DFT results

Calculations on Cl substituting for Al at the Σ3 (111)[1-10] symmetric tilt grain boundary in CsCl-type NiAl (1.76 solute atoms per nm²) with r2SCAN + Landauer transport (remark: this method missed its lab check on pure metals' clean boundaries; may not be converged) yield a specific resistance added to the clean boundary's of 0.447 fΩ m², a specific resistance of 1.15 fΩ m², a mean electron reflection probability of 55.3 % and a Landauer conductance per area of 0.4827 ×10¹⁵ S/m².